1. the reaction MoOCl3* + Al* → MoOCl2* + AlCl* on Mo(110) precovered with 14.3 Al per nm², 1.12 nm² cell: harmonic transition-state theory on optB88-vdW//rev-vdW-DF2 (remark: the same calculation in rev-vdW-DF2 missed its lab check on clean surfaces' barriers; it may split as it lands; may be too fast, as any rise to the separated fragments isn't counted) base-10 logarithm of the per-site forward rate constant in s⁻¹ at 200 °C and unit coverages 6.7, base-10 logarithm of the per-site forward rate constant in s⁻¹ at 300 °C and unit coverages 7.9, base-10 logarithm of the per-site forward rate constant in s⁻¹ at 400 °C and unit coverages 8.7
2. reaction SiH3CH3* → CH3* + SiH3* on Si-terminated tetragonal WSi2(112) precovered with 4.8 CH3 per nm², simulation cell of 1.24 nm² in the surface plane: harmonic transition-state theory on RPBE//rev-vdW-DF2 (remark: the surface itself rearranges; the layer rearranges into a higher form than its reference, and a lower one may exist; DFT didn't follow the whole path; further bonds break past the saddle; the reactant is unbound in this method, so this means little) log10(k1/s⁻¹), forward step, T = 200 °C -18.4, log10(k1/s⁻¹), forward step, T = 300 °C -13.4, log10(k1/s⁻¹), forward step, T = 400 °C -9.8
3. reaction Al(CH3CH(CH2)CH3)3* → Al(CH3CH(CH2)CH3)2* + CH3CH(CH2)CH3* on Al/Ni-terminated NiAl(110) precovered with 1.2 iPr-amd per nm², 1.64 nm² cell, iPr-amd: N,N'-diisopropylacetamidinate: harmonic transition-state theory on RPBE//rev-vdW-DF2 (remark: it may split as it lands; getting through the layer probably has a higher barrier; may be too fast, as any rise to the separated fragments isn't counted; the reactant is unbound in this method, so this means little) log10(k1/s⁻¹), forward step, T = 200 °C -10.4, log10(k1/s⁻¹), forward step, T = 300 °C -6.8, log10(k1/s⁻¹), forward step, T = 400 °C -4.3
4. elementary step SiH2Cl2* → SiHCl2* + H* on NiSi(111) (Ni/Si termination) precovered with 1.9 cyclopentadienyl (Cp) per nm², simulation cell of 1.54 nm² in the surface plane: harmonic transition-state theory on r2SCAN+rVV10//rev-vdW-DF2 (remark: the same calculation in rev-vdW-DF2 missed its lab check on clean surfaces' barriers; an adsorbed state may be short-lived; getting through the layer probably has a higher barrier; no saddle, as the path falls straight to the products) log10(k1/s⁻¹), forward step, T = 200 °C 12.9, log10(k1/s⁻¹), forward step, T = 300 °C 12.6, log10(k1/s⁻¹), forward step, T = 400 °C 12.3
5. the reaction CF3CO* → CCF3* + O* on Rh(100): harmonic transition-state theory on rev-vdW-DF2 (remark: this method missed its lab check on barriers) log10(k1/s⁻¹), forward step, T = 200 °C 2.4, log10(k1/s⁻¹), forward step, T = 300 °C 4.3, log10(k1/s⁻¹), forward step, T = 400 °C 5.6, lg(k_rev/s⁻¹) at 300 °C, site-normalised, unit coverages 1.1
6. SiH2Br2(a) → SiHBr2(a) + H(a) on the W(110) facet: harmonic transition-state theory on rev-vdW-DF2 (remark: this method missed its lab check on barriers; it probably has a faster way to split; the saddle is mainly another motion than the bond's breaking; further bonds break past the saddle) log10(k1/s⁻¹), forward step, T = 200 °C 12.0, log10(k1/s⁻¹), forward step, T = 300 °C 12.1, log10(k1/s⁻¹), forward step, T = 400 °C 12.3, lg(k_rev/s⁻¹) at 300 °C, site-normalised, unit coverages 9.2, reactive sticking coefficient at 300 °C (log10) 0.0
7. elementary reaction MoF6(ads) + SiCl3(ads) → MoF5(ads) + SiCl3F(ads) on Si-terminated hex-MoSi2(10-11): harmonic transition-state theory on r2SCAN+rVV10//rev-vdW-DF2 (remark: the same calculation in rev-vdW-DF2 missed its lab check on barriers; the surface itself rearranges; only an estimate, as no saddle converged; further bonds break past the saddle) base-10 logarithm of the per-site forward rate constant in s⁻¹ at 200 °C and unit coverages 0.1, base-10 logarithm of the per-site forward rate constant in s⁻¹ at 300 °C and unit coverages 2.2, base-10 logarithm of the per-site forward rate constant in s⁻¹ at 400 °C and unit coverages 3.7, lg(k_rev/s⁻¹) at 300 °C, site-normalised, unit coverages -3.0
8. dissociation of adsorbed CH3NH2 into CH3NH* and H* on Al-terminated ZrAl3(110) (D0₂₃ structure): harmonic transition-state theory on r2SCAN+rVV10//rev-vdW-DF2 (remark: the same calculation in rev-vdW-DF2 missed its lab check on barriers; a stray imaginary mode, so a lower structure may lie near) log10(k1/s⁻¹), forward step, T = 200 °C 2.9, log10(k1/s⁻¹), forward step, T = 300 °C 4.8, log10(k1/s⁻¹), forward step, T = 400 °C 6.2, lg(k_rev/s⁻¹) at 300 °C, site-normalised, unit coverages -3.1, reactive sticking coefficient at 300 °C (log10) -1.4
9. reaction Ru(Me-amd)2(CO)2* → Ru(Me-amd)2(CO)* + CO* on Ru(0001) precovered with 10.1 H per nm², 1.59 nm² cell, Me-amd: N,N'-dimethylacetamidinate: harmonic transition-state theory on rev-vdW-DF2 (remark: this method missed its lab check on clean surfaces' barriers; the search may have missed a lower arrangement of the layer; may be too fast, as any rise to the separated fragments isn't counted) log10(k1/s⁻¹), forward step, T = 400 °C 10.3
10. elementary step SiFCH3* + * → CH3* + SiF* on Si-terminated Mo5Si3(110): harmonic transition-state theory on RPBE//rev-vdW-DF2 log10(k1/s⁻¹), forward step, T = 200 °C -4.9, log10(k1/s⁻¹), forward step, T = 300 °C -1.9, log10(k1/s⁻¹), forward step, T = 400 °C 0.2, lg(k_rev/s⁻¹) at 300 °C, site-normalised, unit coverages 3.1
11. the reaction CH3OH* → CH3* + OH* on Ir(211) precovered with 1.6 (MeCp) per nm², 1.82 nm² cell: harmonic transition-state theory on r2SCAN+rVV10//rev-vdW-DF2 (remark: the same calculation in rev-vdW-DF2 missed its lab check on clean surfaces' barriers; a lower path, on which other bonds change too, may exist) log10(k1/s⁻¹), forward step, T = 200 °C -2.7, log10(k1/s⁻¹), forward step, T = 300 °C 0.1, log10(k1/s⁻¹), forward step, T = 400 °C 2.0, lg(k_rev/s⁻¹) at 300 °C, site-normalised, unit coverages -12.4, log10(sr) at 300 °C, with sr the reactive sticking coefficient without blocking by the layer -8.3
12. decomposition of chemisorbed or physisorbed CH3N to surface-bound CH2N and H on Si/Ti-terminated Ti5Si3(0001): harmonic transition-state theory on r2SCAN+rVV10//rev-vdW-DF2 (remark: the same calculation in rev-vdW-DF2 missed its lab check on barriers; run without spin, with rev-vdW-DF2's change with spin added; the program warned about an electronic state) log10(k1/s⁻¹), forward step, T = 200 °C 4.8, log10(k1/s⁻¹), forward step, T = 300 °C 6.2, log10(k1/s⁻¹), forward step, T = 400 °C 7.2, lg(k_rev/s⁻¹) at 300 °C, site-normalised, unit coverages -0.7
13. reaction Hf(CH3O)(MeCp)2(CH3)(NH2)* → Hf(CH3O)(MeCp)2(CH3)* + NH2* on Hf/N-terminated HfN(100): harmonic transition-state theory on RPBE//rev-vdW-DF2 log10(k1/s⁻¹), forward step, T = 200 °C 3.5, log10(k1/s⁻¹), forward step, T = 300 °C 5.1, log10(k1/s⁻¹), forward step, T = 400 °C 6.2, lg(k_rev/s⁻¹) at 300 °C, site-normalised, unit coverages 4.1
14. reaction Si2Cl6* → 2 SiCl3* on Si-terminated NbSi2(10-12) precovered with 5.2 Br per nm², simulation cell of 1.53 nm² in the surface plane: harmonic transition-state theory on rev-vdW-DF2 (remark: this method missed its lab check on clean surfaces' barriers; the surface itself rearranges; the barrier may be too low, as DFT didn't follow the whole path; may be too fast, as any rise to the separated fragments isn't counted) log10(k1/s⁻¹), forward step, T = 200 °C -3.5, log10(k1/s⁻¹), forward step, T = 300 °C -0.7, log10(k1/s⁻¹), forward step, T = 400 °C 1.3
15. the reaction SiH4* → SiH3* + H* on Si-terminated NiSi2(111) precovered with 15.6 Ni per nm², 1.15 nm² cell: harmonic transition-state theory on r2SCAN+rVV10//rev-vdW-DF2 (remark: the same calculation in rev-vdW-DF2 missed its lab check on clean surfaces' barriers) log10(k1/s⁻¹), forward step, T = 200 °C 10.6, log10(k1/s⁻¹), forward step, T = 300 °C 10.9, log10(k1/s⁻¹), forward step, T = 400 °C 11.2, lg(k_rev/s⁻¹) at 300 °C, site-normalised, unit coverages 9.8, reactive sticking coefficient at 300 °C (log10) 0.0
16. reaction SiH4* + Cl* → SiH3* + HCl* on Si-terminated PtSi(011) (axes b < a < c) precovered with 6.3 Cl per nm², simulation cell of 1.58 nm² in the surface plane: harmonic transition-state theory on rev-vdW-DF2 (remark: this method missed its lab check on clean surfaces' barriers; the layer rearranges into a higher form than its reference, and a lower one may exist; only an estimate, as no saddle converged) base-10 logarithm of the per-site forward rate constant in s⁻¹ at 200 °C and unit coverages 3.9, base-10 logarithm of the per-site forward rate constant in s⁻¹ at 300 °C and unit coverages 5.1, base-10 logarithm of the per-site forward rate constant in s⁻¹ at 400 °C and unit coverages 5.9